{"formula": "OH-terminated α-cristobalite SiO₂(101) bearing 4.9 single Si–OH groups per square nanometer", "case": "adsorbed product of the step O-H* + HfI4 → O-HfI3* + HI, coverage 0.61 per nm²", "xc": "r2SCAN on r2SCAN+rVV10 geometries", "remark": "the product may have lower forms", "change in the vacuum energy level from the adsorbate-free to the adsorbate-covered surface [eV]": 0.36}
{"formula": "gaseous PtOF⁺", "case": "triplet, cation of: fluorooxoplatinum", "xc": "ωB97X-D3(BJ)", "Pt–O separation [angstrom]": 1.673, "Pt–F separation [angstrom]": 1.813, "θ_F-Pt-O [degrees]": 145}
{"formula": "TiN/Ga₀.₆₇Sc₀.₃₃N/TiN stack in short circuit ((0001)-oriented wurtzite film, N-terminated (111) electrodes)", "case": "8 cation planes thick, ordered alloy with zigzag chains of the rarer cation, rock-salt TiN strained to fit the film, abrupt single-domain model", "xc": "r2SCAN+rVV10", "remark": "not checked against measurements", "normal component of the electric field within the film (negative if directed against the polarisation) [MV/cm]": -3.4}
{"formula": "amorphous indium gallium zinc oxide with an atomic ratio of In:Ga:Zn = 1:3:2", "case": "O atom (bonded to 2 In and 1 Ga; 3.56 Å from the defect) at interstitial H (charge -1; as a hydroxyl; nearest metals Zn at 2.5 Å, In at 2.7 Å, Ga at 2.8 Å, In at 2.8 Å and In at 3.0 Å)", "xc": "r2SCAN", "remark": "not checked against measurements; a learned potential made the glass; metals trap two of the electrons, and in HSE06 such forms are almost never as stable as charge +1; includes a lasting rearrangement of the glass; without the cell's charged background, about 0.2 eV higher per unit of positive charge; with the core hole its sign may differ", "initial-state ΔBE(O 1s) vs. the O mean in the defect-free film [eV]": 0.00, "initial-state oxygen 1s core-electron binding energy minus that of the same atom without the defect [eV]": 0.14}
{"formula": "hydroxylated (0001) surface of α-Al₂O₃ with a bridging OH density of 15.3 nm⁻²", "case": "Zr atom (bonded to 4 N, and to O of the surface) of intact adsorbed Zr(NEtMe)4, coverage 0.73 per nm²", "xc": "HSE06 ΔSCF on r2SCAN+rVV10 geometries", "remark": "its lab check passed, but had no case like this; its calibration, in a metal, may not carry over; less sure for a transition metal in a compound", "Zr 3d5/2 core ionization energy (relative to the vacuum level of the surface with no adsorbate, calibrated using one experimental peak) [eV]": 184.80}
{"formula": "Si(100)-(2×1):H with one H per dimer atom", "case": "reaction Si-H* + MoO2Cl2 → Si-Cl* + MoHO2Cl, 1.18 nm² cell", "xc": "r2SCAN+rVV10", "remark": "this method missed its lab check on barriers; a lower, reacted state exists", "Ea from the adsorbed state [eV]": 1.01}
{"formula": "Li + Te system (two neutral atoms in free space)", "case": "lowest electronic state found, positive if the Te end is positive", "xc": "scalar-relativistic r2SCAN", "dipole at 0.8 Å internuclear separation [D]": 0.77, "dipole at 0.9 Å internuclear separation [D]": 0.61, "dipole at 1 Å internuclear separation [D]": 0.14, "dipole at 1.1 Å internuclear separation [D]": -0.71, "dipole at 1.2 Å internuclear separation [D]": -1.71, "dipole at 1.3 Å internuclear separation [D]": -2.44}
{"formula": "Ni(EtCp)2 adsorbed on Ni/Si-terminated NiSi(111) precovered with 2.6 Si per nm²", "case": "1.54 nm² cell", "xc": "rev-vdW-DF2", "net QTAIM charge on the adsorbate [e]": -1.00, "Δφ on adsorption [eV]": -0.57, "highest harmonic vibrational frequency of the adsorbate [cm^-1]": 3149}
{"formula": "Si0.5Ge0.5(100)-(2×1), with one H on each dimer atom", "case": "S atom (in F4S, which has no bond to the surface; bonded to 4 F) of reacted SF6 (split into F4S (with no bond to the surface) and 2 × F (on Si)), coverage 0.82 per nm²", "xc": "HSE06 ΔSCF on r2SCAN+rVV10 geometries", "remark": "not checked against measurements; one random arrangement of the alloy; other products may be lower; less sure, as electrons probably drifted into a level that the hole pulls down; a charge-transfer final state, so the main line may lie higher", "S 2p3/2 core-level shift with respect to S bound to 6 F atoms in gaseous SF₆ [eV]": -5.99}
{"formula": "pristine Ru(0001)", "case": "RuO4 adsorbed on a full inhibitor layer of butanal (bound by butanal → C4H7O* + ½ H2; 3.8 per nm²), less one molecule per cell,, 1.57 nm² cell", "xc": "optB88-vdW//r2SCAN+rVV10", "remark": "not checked against measurements; its electronic state is in doubt", "E_ads of the molecule (negative = bound) [eV]": -3.85}
{"formula": "SiH₂Br₂ adsorbed on the Si-terminated Mo₃Si(110) surface", "xc": "RPBE//rev-vdW-DF2", "remark": "the same calculation in rev-vdW-DF2 missed its lab check; some starts fell apart, so it may be short-lived", "adsorbate binding energy (negative = attractive) [eV]": -0.83, "ΔE_form with HBr, SiH₄ and H₂ gases as the energy reference [eV]": -2.21}
{"formula": "a-InGaZnO₄ at a low density of 5.53 g/cm³", "case": "In atom (bonded to 6 O at 2.10 to 2.40 Å), defect-free, quenched sample 3", "xc": "r2SCAN", "remark": "such values missed their lab check, which had only other elements; a learned potential made the glass", "¹¹⁵In quadrupole coupling C_Q (eQV_zz/h) [MHz]": 181, "ηQ": 0.70}
{"formula": "reactant complex of the gas-phase abstraction Ru(CH2CHCHCH2)(PhEt) + OH → Ru(cyclo[C(CH2CH2)CHCHCHCHCH])(CH2CHCHCH2) + H2O", "case": "doublet; PhEt: ethylbenzene", "xc": "PW6B95-D3(BJ)//ωB97X-D3(BJ)", "remark": "not checked against measurements", "relative enthalpy ΔH at 298 K (isolated reactants taken as zero) [kJ mol⁻¹]": -132.9}
{"formula": "β-Si3N4(0001) with 6.0 NH2 and 6.0 NH per nm²", "case": "band of the symmetric N-H stretch of hydrogen-bonded NH2 bonded to Hf and Si (one mode per cell) at the reacting site after the step N-H* + Hf(OMe)4 → N-Hf(OMe)3* + MeOH, 1.5 nm² cell", "xc": "rev-vdW-DF2", "remark": "such values missed their lab check in r2SCAN+rVV10; the product may have lower forms", "harmonic normal-mode frequency [cm^-1]": 3291}
{"formula": "the aqueous reaction H2O + In(OH)2(SbH2)(H2O) → In(OH)3(H2O) + SbH3", "case": "undissociated molecules at 1 mol/L in pure water, no explicit solvent", "xc": "ωB97M-V/C-PCM//B3LYP-D4", "remark": "checked against only a few measurements", "Gibbs free energy change for the reaction at 25 °C [kJ mol⁻¹]": 54.7}
{"formula": "reactant complex of the gas-phase abstraction Ru(CH2CHCHCH2)(PhEt) + OH → Ru(cyclo[C(CHCH3)CHCHCHCHCH])(CH2CHCHCH2) + H2O", "case": "doublet; PhEt: ethylbenzene", "xc": "ωB97M-V//ωB97X-D3(BJ) (ωB97X-V for some structures)", "remark": "not checked against measurements", "relative enthalpy ΔH at 298 K (isolated reactants taken as zero) [kJ mol⁻¹]": -145.1}
{"formula": "vacuum-separated HfO₂ (111) slab containing 2 cation planes and constructed from the nonpolar orthorhombic structure (space group Pbcn)", "case": "indexed on a 4.9 × 5.7 × 5.2 Å cell, bare", "xc": "r2SCAN+rVV10", "remark": "not checked against measurements", "surface stress component parallel to the 7.15 Å lattice vector (positive = tensile) [N/m]": 1.75, "tension-positive surface stress at right angles to the cell's 7.15 Å side [N/m]": 2.05, "absolute in-plane shear surface stress parallel to the 7.15 Å cell edge [N/m]": 0.62}
{"formula": "reaction MoH2Cp2* → MoH2(Cp)* + (Cp)* on Mo(110) precovered with 1.1 (Cp) per nm²", "case": "1.75 nm² cell", "xc": "optB88-vdW//rev-vdW-DF2", "remark": "the same calculation in rev-vdW-DF2 missed its lab check on clean surfaces' barriers; it may split as it lands; the barrier may be far too high, as the path may not begin at the reactant's lowest pose", "activation energy from the adsorbed reactant [eV]": 0.42}
{"formula": "aqueous conversion of [Ni(C2H3O2)2(H2O)3] (distorted octahedral, triplet, ligand bound by 3 carboxyl O) to [Ni(C2H3O2)2(H2O)2] (octahedral, triplet, ligand bound by 4 carboxyl O)", "case": "balanced by liquid water; ligand, in any protonation state: acetate", "xc": "ωB97M-V/SMD//B3LYP-D4 with no outer waters", "remark": "not checked against measurements", "standard Gibbs free energy change at 25 °C [kJ mol⁻¹]": 1.2}
{"formula": "one lithium atom on an unsupported, defect-free monolayer of 1T-SnS₂", "xc": "rev-vdW-DF2 on r2SCAN+rVV10 geometries", "remark": "not checked against measurements", "permeation barrier across the sheet, referenced to the landing site [eV]": 2.71}
{"formula": "NiSi₂", "sg": "Fm3̄m", "case": "randomly placed Ni atoms on Si sites, 5.8 per 100 lattice sites, or 9% of the Si sites", "xc": "PBEsol", "density ρ [g/cc]": 5.20, "volumetric strain with respect to the ideal crystal with an equal number of sites (error bar of at least 0.5 percentage points) [%]": -2.1}
{"formula": "amorphous indium gallium zinc oxide with an atomic ratio of In:Ga:Zn = 1:1:4", "case": "Zn atom (neighbours O at 1.86, 1.96 and 2.13 Å; H at 1.67 Å; nearest metal Ga at 2.68 Å; 1.67 Å from the defect) at interstitial H (charge 0; as H on metal; nearest metals Zn at 1.7 Å, Zn at 1.7 Å, Zn at 3.3 Å, Ga at 3.4 Å and In at 3.5 Å)", "xc": "HSE06 on r2SCAN geometries", "remark": "a learned potential made the glass; the structure isn't a minimum in HSE06; this form is never the stable one in HSE06", "spin-up minus spin-down s-electron count in the atomic PAW sphere [electrons]": -0.002, "p-projected spin density integrated over the atomic PAW sphere [electrons]": 0.031, "d-orbital spin population in the atom's PAW sphere [electrons]": 0.043}
{"formula": "freestanding ZrO₂ membrane with (001) faces and 6 cation layers, derived from the polar oIII polymorph (Pca2_1)", "case": "polar axis c, 1×2 cell, with 1 × (F⁻ added on the positive face and O replaced by F on the negative face) per 53 Å² cell", "xc": "r2SCAN+rVV10", "remark": "not checked against measurements", "effective co-ordination number of cation layer 1, counting inwards from the face with positive bound polarisation charge": 5.2, "effective co-ordination number of cation layer 2, counting inwards from the face with positive bound polarisation charge": 6.7, "effective co-ordination number of cation layer 3, counting inwards from the face with positive bound polarisation charge": 6.3, "effective co-ordination number of cation layer 4, counting inwards from the face with positive bound polarisation charge": 6.7, "effective co-ordination number of cation layer 5, counting inwards from the face with positive bound polarisation charge": 6.7, "effective co-ordination number of cation layer 6, counting inwards from the face with positive bound polarisation charge": 5.3}
{"formula": "hydrogen interstitial defect in amorphous In-Ga-Zn oxide of metal composition In:Ga:Zn = 2:1:2", "case": "mean over sites", "xc": "HISS", "remark": "a learned potential made the glass; not checked against measurements; only 4 of 28 sites gave a value; in r2SCAN it would probably ionise first at some sites; a larger cell would probably lower r2SCAN's barrier at most sites", "lowest elementary-step barrier for H leaving a metal to become a hydroxyl, charge -1 [eV]": 1.82}
{"formula": "CaF2(111)", "case": "reaction Ca* + F* + Hacac(g) → Ca(acac)* + HF(g) at a top Ca atom (originally bonded to 7 F), 1.52 nm² cell", "xc": "RPBE//r2SCAN+rVV10", "remark": "not checked against measurements", "reaction energy of the ligand's uptake [eV]": 1.05}
{"formula": "3C-SiC", "case": "Br dopant on a C site, charge +3, no free-carrier scattering, 1e20 defects/cm³", "xc": "HSE06 (partly with r2SCAN force constants) + T-matrix and Boltzmann transport", "remark": "the same calculation in r2SCAN missed its lab check on dopants that give free carriers; from a small supercell, whose images affect the defect strongly", "avg. phonon-defect scattering rate (ΔM only, f = 2 THz) [ns⁻¹]": 0.45, "avg. phonon-defect scattering rate (ΔM only, f = 3 THz) [ns⁻¹]": 3.1, "avg. phonon-defect scattering rate (ΔM only, f = 4 THz) [ns⁻¹]": 16, "avg. phonon-defect scattering rate (ΔM only, f = 6 THz) [ns⁻¹]": 250, "avg. phonon-defect scattering rate (ΔM only, f = 8 THz) [ns⁻¹]": 110, "avg. phonon-defect scattering rate (ΔM only, f = 12 THz) [ns⁻¹]": 61}
{"formula": "oxygen interstitial defect in amorphous In-Ga-Zn oxide of metal composition In:Ga:Zn = 2:3:1", "case": "at a site where it rests at charge 0 as a peroxide ion, with O bonded to In at 2.11 Å, In at 2.17 Å, and O bonded to In at 2.12 Å, In at 2.12 Å", "xc": "HSE06", "remark": "a learned potential made the glass; not checked against measurements, and a related check on crystals missed; a single hole may be bound too weakly; one site in one model; a lower form of another sort isn't counted", "correlation energy U including structural relaxation [eV]": -0.64}
{"formula": "F⁻-induced Si–N scission of Si(OSiH₃)(NH₂)₂-NHSiH₃ (SiON cluster model) in water", "case": "3 further explicit waters, etchant at 1 mol/L, associative path", "xc": "LC-ωPBE-D3(BJ)/SMD//B3LYP-D4", "remark": "this method missed its lab check", "free energy of the pre-reaction complex with respect to the isolated reactants at 25 °C [kJ mol⁻¹]": 28.7, "first transition-state free energy referenced to the reactants at infinite separation (silicon–fluorine bond formation, 25 °C) [kJ mol⁻¹]": 56.7, "ΔG of the first intermediate (adduct) vs. separated reactants at 25 °C [kJ mol⁻¹]": 32.7, "free energy of intermediate 2 (an adduct) with respect to the isolated reactants at 25 °C [kJ mol⁻¹]": 74.8, "Gibbs free energy of TS3 (Si-N bond cleavage) relative to the separated reactants at 25 °C [kJ mol⁻¹]": 85.3, "free energy of the product complex with respect to the isolated reactants at 25 °C [kJ mol⁻¹]": 20.3}
{"formula": "loss of one H from BHOC(CH₃)(CHC(CH₃)(O))* to form BOC(CH₃)(CHC(CH₃)(O))* and H* on nickel (111)", "xc": "optB88-vdW//rev-vdW-DF2", "remark": "not checked against measurements", "ΔE of reaction with adsorbates at infinite separation [eV]": -0.11}
{"formula": "AlH₃Br(ads) → AlH₂Br(ads) + H(ads) on Al-terminated Al₃Ti(110)", "xc": "rev-vdW-DF2", "remark": "this method puts whole depositions too far uphill", "ΔE of reaction with adsorbates at infinite separation [eV]": -0.10}
{"formula": "w-AlN", "case": "Ru dopant on an Al site", "xc": "r2SCAN", "remark": "this charge state isn't settled", "Bader charge of the Ru atom in charge state -1 [e]": 0.73}
{"formula": "amorphous indium gallium zinc oxide with an atomic ratio of In:Ga:Zn = 2:2:1", "case": "Ga atom (bonded to 4 O; to 5 O without the defect; 3.69 Å from the defect) at interstitial H (charge -1; as a hydroxyl; nearest metals Ga at 2.3 Å, In at 2.5 Å, In at 2.7 Å, In at 2.9 Å and Zn at 3.2 Å)", "xc": "HSE06 on r2SCAN geometries", "remark": "such values missed their lab check; a learned potential made the glass; metals trap two of the electrons, and in HSE06 such forms are almost never as stable as charge +1", "⁷¹Ga quadrupole coupling C_Q (eQV_zz/h) [MHz]": -18.1}